Sn4Ge [Imma], (011) facet by DFT-r2SCAN → work function 4.7 eV
Ni2BO4 [Pnma] by r2SCAN+U → calculated band gap 0.3 eV
Cs2CeF6 [C2/c] by r2SCAN+rVV10 → bulk modulus 40 GPa
Co2Ni [Pnma], double counting: fixed, kelvin: 600 by PBEsol+DMFT at 600 K with a fixed double counting, paramagnetic → paramagnet's gap by DMFT 0.0 eV, mass enhancement by DMFT 2.10, electronic heat capacity coefficient γ by DMFT, per formula unit 54.4 mJ/(mol K²), paramagnet's largest lasting local moment along one axis by DMFT 0.80 μB, largest instantaneous local moment along one axis by DMFT 1.62 μB
MnFeHfN3 [Pnma] by DFT-r2SCAN → density 8.64 g/cm³, energy above competing phases 75 meV/atom, cohesive energy 5.65 eV/atom, states at Fermi level 0.11 per eV per atom
Mn2CrTe3 [Ibam] by DFT-r2SCAN → gain of a spin spiral over the lowest collinear order 1.8 meV per magnetic atom, twist of the spin spiral 321 ° per nm, period of the spin spiral 11 Å, angle from collinear of the spiral's nearest spins that turn 15 °
V5S8 [C2/m] by DFT-r2SCAN → calculated band gap 0.2 eV
Ba3La2Sb4 [P41] by DFT-r2SCAN → volume 38 Å³/atom
Zn7Fe22O40 [Cm] by r2SCAN+U → volume 11 Å³/atom
MgMn4Ge3 [Cmmm] by DFT-r2SCAN → largest atomic moment 3.54 μB, magnetisation 0.00 T, size of the spin polarisation at Fermi level 0.00 %, lead of parallel spins over the best other order -50 meV per magnetic atom
K3LiGe4 [Pnma], start: r²SCAN by G₀W₀@r2SCAN → least direct gap by G0W0 from r2SCAN 2.12 eV, excess of the least direct gap over the band gap by G0W0 from r2SCAN 0.04 eV
YWN3 [Pnma], spin-unpolarized by DFT-r2SCAN → density 7.05 g/cm³, cohesive energy 6.51 eV/atom
NiHf2O5 [P-1] by r2SCAN+U → volume 12 Å³/atom
distorted trirutile CrTa2O6 by r2SCAN+U → density 8.09 g/cm³, energy above competing phases 22 meV/atom
Cu(OH)Br [P21/c] by r2SCAN+rVV10 → formation energy -0.7 eV/atom
Rh5Sn3 [Pbam] by r2SCAN+DMFT at 600 K with a fixed double counting, paramagnetic → paramagnet's gap by DMFT 0.0 eV, mass enhancement by DMFT 1.20, electronic heat capacity coefficient γ by DMFT, per formula unit 16.0 mJ/(mol K²), largest instantaneous local moment along one axis by DMFT 1.18 μB, paramagnet's largest lasting local moment along one axis by DMFT 0.10 μB